DFT results

Compound	System	Theory	Remark	Result
decomposition of surface-bound CH3C(C)CH to surface-bound CH2C(C)CH and hydrogen adatom on Ru(10-15)	-	rev-vdW-DF2	this method missed its lab check	activation barrier from the adsorbed reactant 0.79 eV
reaction Mo((CH3)3CN)2(N(CH3)2)2* → Mo((CH3)3CN)2(N(CH3)2)* + N(CH3)2* on Mo(110) precovered with 1.7 N(CH3)2 per nm²	1.75 nm² of surface per periodic cell	optB88-vdW//rev-vdW-DF2	the same calculation in rev-vdW-DF2 missed its lab check on clean surfaces' barriers	activation barrier from the adsorbed reactant 0.32 eV; energy of the transition state relative to the gas-phase reactant -3.93 eV; energy of the transition state less that on the clean surface, both relative to the gas 0.08 eV